{"formula": "HP1-silicon(IV) sulfide", "case": "+2.4% uniaxial strain along [010]", "xc": "HSE06+D3", "lowest Γ-point phonon frequency excluding acoustic modes (imaginary reported as negative) [cm⁻¹]": 76.89}
{"formula": "Hf2SnSb3", "sg": "P-4m2", "xc": "PBEsol", "formation energy from the elements [eV/atom]": -0.43}
{"formula": "Ga4CN2O", "sg": "I-42m", "xc": "SCAN", "calculated band gap [eV]": 1.88}
{"formula": "KNa2Hg3SbP", "sg": "R3m", "xc": "BEEF-vdW", "cell volume per atom [A^3/atom]": 32.3}
{"formula": "MoAg", "sg": "Amm2", "xc": "PBEsol", "remark": "without LO-TO splitting", "highest optical phonon frequency at Γ [cm⁻¹]": 231}
{"formula": "CdInGaSe2Te2", "sg": "C2", "case": "at 2 GPa", "xc": "r2SCAN", "longest center-to-vertex distance in the Ga coordination polyhedron [Å]": 2.602, "dilatation ΔV/V [%]": -5.532}
{"formula": "Pb2BiInS5", "sg": "Cmc21", "xc": "PET-MAD-S 1.6 (machine-learned potential)", "remark": "doubtful: it relaxed to a cell whose proportions differ from the given one's by over 8%", "bulk modulus K [GPa]": 26}
{"formula": "ZnN6", "sg": "C2", "case": "+3% uniaxial strain along [100], other dimensions held", "xc": "PBEsol", "energy relative to the unstrained structure [meV atom⁻¹]": 1.449, "longitudinal stress in uniaxial tension (+) or compression (−) [GPa]": 1.076}
{"formula": "ordered Mg3Al0.5In0.5", "sg": "P4/mmm", "xc": "HSE06", "calculated band gap [eV]": 0.00}
{"formula": "AgHg2InSe3S", "sg": "Cm", "xc": "r2SCAN", "formation energy from the elements [eV/atom]": -0.40}
{"formula": "Sr2LaTaSe6", "sg": "R-3", "xc": "r2SCAN+D3(BJ)-ATM", "remark": "doubtful", "mean electronic dielectric constant ε_∞": 8.641, "long-wavelength refractive index n_∞ averaged over polarisation directions": 2.940}
{"formula": "NbNi2Si2", "sg": "I4/mmm", "xc": "LDA", "cell volume per atom [A^3/atom]": 12.4}
{"formula": "BaCaBeSb2", "sg": "Cmc21", "case": "at 2 GPa", "xc": "r2SCAN", "cell volume per atom [A^3/atom]": 28.8}
{"formula": "Al3P2As", "sg": "I-4m2", "xc": "PET-OMat-S (machine-learned potential)", "lowest Γ-point phonon frequency excluding acoustic modes (imaginary reported as negative) [cm⁻¹]": 103.2, "mean phonon thermal conductivity κ_ph at a temperature of 300 K [W/m-K]": 44.69, "in-plane (⊥ c) lattice thermal conductivity at room temperature [W/m-K]": 50.78, "average κ_L at room temperature (isotopically pure) [W/m-K]": 44.69}
{"formula": "Hf3Se4Te2", "sg": "C2/m", "case": "-3% biaxial strain in the (100) plane", "xc": "optB88-vdW", "cell volume per atom [A^3/atom]": 26.9}
{"formula": "RbBiO2", "sg": "C2/c", "xc": "r2SCAN+D3(BJ)", "static relative permittivity": 11.4}
{"formula": "Ba3Se", "sg": "R-3m", "xc": "PET-OMAD-S (machine-learned potential)", "cell volume per atom [A^3/atom]": 50.3}
{"formula": "MgHfZnGa", "sg": "Pmmm", "case": "+2.25% biaxial strain in the (010) plane, other dimensions held", "xc": "r2SCAN+SOC", "density of states within about 0.2 eV of the Fermi energy [states/eV per atom]": 0.317, "⟨v_F⟩ [10⁵ m/s]": 6.477, "energy relative to the unstrained structure [meV atom⁻¹]": 11.72, "mean in-plane normal stress in the tension-positive convention [GPa]": 4.562}
{"formula": "CoO", "sg": "P42/mmc", "xc": "PBEsol", "remark": "doubtful", "maximum spin magnetic moment on a single atom [Bohr magnetons]": 0.412, "measured": "CoO (Fm-3m): ordered moment 3.8 μB (for Co, bulk)"}
{"formula": "TaNb2Co2Mo", "sg": "Cmmm", "xc": "SG4", "Debye temperature (elastic) [K]": 345.5}
{"formula": "zirconium monosilicide", "sg": "P21/m", "xc": "PBEsol", "remark": "doubtful: it relaxed to a cell whose proportions differ from the given one's by over 8%", "density of states within about 0.4 eV of the Fermi energy [states/eV per atom]": 0.335}
{"formula": "Cd3Ga2", "sg": "P-3m1", "xc": "PBEsol", "remark": "without LO-TO splitting", "highest optical phonon frequency at Γ [cm⁻¹]": 143}
{"formula": "MgPtCuSn", "sg": "F-43m", "xc": "PET-OMAD-S (machine-learned potential)", "lowest Γ-point phonon frequency excluding acoustic modes (imaginary reported as negative) [cm⁻¹]": 71.24}
{"formula": "HgTe", "sg": "F-43m", "case": "+1.5% biaxial strain in the (110) plane", "xc": "PBEsol", "lowest Γ-point phonon frequency excluding acoustic modes (imaginary reported as negative) [cm⁻¹]": 102.8}
{"formula": "SrPt3Cu2", "sg": "P6/mmm", "xc": "PET-OMat-S (machine-learned potential)", "cell volume per atom [A^3/atom]": 17.8}
{"formula": "ZrCu3S4", "sg": "I-42m", "xc": "PET-MAD-S 1.6 (machine-learned potential)", "Voigt–Reuss–Hill shear modulus [GPa]": 13.78, "Hill-averaged Young's modulus [GPa]": 39.15, "second-order elastic constant C11 [GPa]": 95.86, "second-order elastic constant C12 [GPa]": 78.05, "second-order elastic constant C13 [GPa]": 74.83, "second-order elastic constant C33 [GPa]": 91.75}
{"formula": "Ta3NbW2Mo2", "sg": "Pmm2", "xc": "PBEsol", "calculated band gap [eV]": 0.00}
{"formula": "TiSi4C5", "sg": "I-4", "xc": "PBEsol", "formation energy from the elements [eV/atom]": -0.16}
{"formula": "YCr2GeSi", "sg": "I4mm", "xc": "rMS-RPBEl", "remark": "not the ground state", "net magnetic moment μ [μB per atom]": 0.52}
{"formula": "CsRb3Co2O4", "sg": "Amm2", "xc": "HSE06", "net magnetic moment μ [μB per atom]": 0.60}
{"formula": "As2SSe2", "sg": "R-3m", "case": "-2.25% biaxial strain in the (0001) plane, other dimensions held", "xc": "PBE0-1/3", "calculated band gap [eV]": 1.65, "measured": "unstrained As2SSe2 (amorphous): optical gap 1.94 eV"}
{"formula": "BeCuGaSe3", "sg": "Cm", "xc": "r2SCAN", "Debye temperature (elastic) [K]": 329.8}